Calculated properties

According to HSE06@PBE, cubic NaBaZrBiO<sub>6</sub> in F-43m (-2.4% biaxial strain in the (001) plane) has a theoretical bandgap of 3.2 eV.